Computed values

Crystal, Space group, Theory, r2SCAN wavenumber of the lowest Γ-point optical phonon (negative when imaginary) [cm⁻¹], Highest optical phonon frequency at the Gamma point calculated with r2SCAN without LO/TO splitting [cm⁻¹], "Lowest cell-doubling phonon frequency (r2SCAN, negative if imaginary) [cm⁻¹]", "r²SCAN minimum phonon frequency (negative if imaginary, otherwise set to 0) [cm⁻¹]", r²SCAN maximum phonon frequency ω_max [cm⁻¹], r2SCAN phonon frequency averaged over all modes [cm⁻¹]
CaAg2Al3, P6/mmm, "r2SCAN, harmonic", 103, 393, 64, 0, 403, 176
Mg3Al2Se6, R-3m, "r2SCAN+rVV10, harmonic", 33, 480, 12, 0, 481, 192
Sc5S6, C2/m, "r2SCAN, harmonic", 157, 341, 93, 0, 341, 233
La3RuAg, Pnma, "r2SCAN+rVV10, harmonic", 25, 150, 16, 0, 154, 83
BaGa4O7, C2/c, "r2SCAN, harmonic", 65, 841, 21, 0, 859, 358
MgZn2S3, Cmc21, "r2SCAN+rVV10, harmonic", 73, 359, 57, 0, 398, 226
Cu2AlBS4, I-4, "r2SCAN, harmonic", 91, 604, 80, 0, 634, 296
Zr2MoIn, P4/mmm, "r2SCAN, harmonic", 117, 226, 42, 0, 229, 148